First-principles data

[r2SCAN+rVV10] BeCa₂F₄H₂ (102) surface in #121: surface energy σ = 0.4 J m⁻²
[r2SCAN+rVV10] RuPtSb6 in C2/m: K_0 = 103 GPa
[r2SCAN] sodium orthophosphate in #218: heat of formation = -2.3 eV atom⁻¹ [experimental value: Na3PO4 (P-421c): formation enthalpy -460 kcal/mol (298 K)]
[r2SCAN+rVV10] BiSeCl in Pnma: D_calc = 6.42 g cm⁻³, decomposition energy (negative if stable) = 8 meV atom⁻¹, cohesive energy per atom = 3.00 eV atom⁻¹
[r2SCAN] Cu8ZnCoTa6O24 in R3: D_calc = 8.04 g cm⁻³, decomposition energy (negative if stable) = 93 meV atom⁻¹, cohesive energy per atom = 5.79 eV atom⁻¹
[r2SCANh] CuO₈Ta₃ in #51: computed E_g = 2.1 eV
[r2SCAN] CSiTi₂ MAX phase: heat of formation = -0.9 eV atom⁻¹
[r2SCAN] MgPd₂Sn in #225: shear elastic modulus = 41 GPa, modulus of elasticity = 112 GPa
[HSE06] CdHgTe₂ in #115: computed E_g = 0.7 eV
[r2SCAN] MgSi10N14 in P21/m, temperature: 300: κ_L (avg., isotopically pure, 300 K, r2SCAN-BTE) = 63.65 W m⁻¹ K⁻¹, four-phonon contribution to the total scattering rate of heat-carrying phonons at 300 K (BTE, r2SCAN) = 3.9 %, phonon MFP at 50% of cumulative κ_L at 300 K from the Boltzmann transport equation with r2SCAN = 123.9 nm
[r2SCAN] NbS in P-6m2, (0001) surface: electron work function = 5.2 eV
[BEEF-vdW] BiLaNi in #216, compare: mixture: E_f (BEEF-vdW) = -0.669 eV atom⁻¹, σ(ΔE_f) over the BEEF-vdW ensemble = 0.137 eV atom⁻¹, spread in the energy relative to the mixture of competing phases = 65 meV atom⁻¹, fraction of ensemble samples in which its formation from the competing phases is energetically favourable = 43 %
[r2SCAN+rVV10] Al₂NaRbTe₄ in #125: D_calc = 4.45 g cm⁻³, decomposition energy (negative if stable) = 18 meV atom⁻¹, cohesive energy per atom = 3.30 eV atom⁻¹
[HSE06] LaAgO2 in P2/c: net spin moment = 0.0 μB per atom
[Boltzmann equation in PET-MAD, on a structure that the potential relaxed and DFT didn't] lanthanum orthovanadate in #88, temperature: 600: average κ_L at 600 K (MLIP, BTE) = 2.62 W m⁻¹ K⁻¹, κ_ph at 600 K along the most thermally conductive direction, from the BTE using a machine learning potential (MLP) = 2.89 W m⁻¹ K⁻¹, smallest principal value of the MLIP-based BTE lattice thermal conductivity tensor at 600 K = 2.08 W m⁻¹ K⁻¹, κ_ph anisotropy ratio (max/min, 600 K, MLFF + BTE) = 1.39, isotopically pure mean κ_L at 600 K (MLIP, BTE) = 2.62 W m⁻¹ K⁻¹, mode-averaged relative phonon linewidth ⟨Γ/ω⟩ (MLFF + BTE, 600 K) = 4.31 %
[r2SCAN+rVV10] thallium bismuth disulfide (10-14) surface in #166: surface energy σ = 0.4 J m⁻²